First-principles data

With LAK on r²SCAN geometries, we obtain for a Ga atom (neighbours O at 1.80, 1.80, 1.86 and 1.97 Å; nearest metal Zn at 2.96 Å; 2.42 Å from the defect) at interstitial H (charge +1; as a hydroxyl; nearest metals Ga at 2.4 Å, In at 2.6 Å, Zn at 2.8 Å, Ga at 3.2 Å and Zn at 3.3 Å) in a-InGaZnO4 at a low density of 4.75 g/cm³ (remark: such values missed their lab check; a learned potential made the glass) a quadrupole coupling C_Q of ⁷¹Ga of 27.4 MHz and a field-gradient asymmetry η of 0.42.